Computed values

r²SCAN-D4//ωB97X-D3(BJ) predicts that HfCl3(PH3)⁻ formation by electron attachment to gas-phase HfCl4(PH3) with loss of a neutral chlorine atom (remark: not checked against measurements; a ground state's spin is unsure) has a thermochemical threshold energy at 0 K of 3.86 eV.
CCSD(T)//ωB97X-D3(BJ) gives the production of OH⁻ plus TeO(OH) by dissociative attachment of a free electron to vapor-phase TeO(OH)2 (remark: not checked against measurements) a thermochemical threshold energy at 0 K of 1.49 eV.
ωB97M-V//ωB97X-D3(BJ) gives the gas-phase ion-pair formation e⁻ + SiMeI → SiI⁺ + CH3⁻ + e⁻ (remark: not checked against measurements) a thermochemical threshold energy at 0 K of 10.14 eV.
r²SCAN-D4//ωB97X-D3(BJ) gives the gas-phase dissociative electron attachment e⁻ + TaF4(OtBu) → TaF3(OtBu)⁻ + F (remark: not checked against measurements) a thermochemical threshold energy at 0 K of 4.96 eV.